## clean InP (110) facet, reaction Zn (adatom) + In (top layer) → Zn (top layer) + In (adatom) (incorporation of an adatom), periodic surface cell, 1.47 nm²
rev-vdW-DF2//r2SCAN+rVV10 results
remark: not checked against measurements
incorporation energy (negative if favourable): -0.65 eV